DFT results

Calculations on tetragonal (P42/nmc) ZrO2 with Gd on 6.25% of the cation sites and compensating vacancies on 1.56% of the O sites (clamped to the polar phase's (001) plane at +2% biaxial strain, in its own lowest orientation, one quasi-random Zr30Gd2O63 cell) with r2SCAN+rVV10 (remark: the tetragonal cell is distorted, and is tetragonal only on average) yield a mean Born effective charge of Gd of 4.03 e, a mean Born effective charge of Zr of 5.31 e and a mean Born effective charge of O of -2.66 e.